PBEsol on HSE06 geometries gives an Au-for-Si substitution (Au_Si) in 4H-SiC [P6₃mc] (4H polytype, charge -1, spin 1, on the hexagonal site of Si, about Cs symmetry, nucleus: C with 3 Si at 1.83 to 1.84 Å and 1 Au at 2.14 Å, 2.14 Å from the atom with the most spin, mean of 2 alike) (remark: the ground state is unsure) an isotropic HFCC for ¹³C of 13.4 MHz, a dipolar part of the ¹³C hyperfine interaction, (A∥ − A_iso)/2 of 12.6 MHz and an integrated spin magnetization in the atom's Voronoi volume of 0.297 electrons.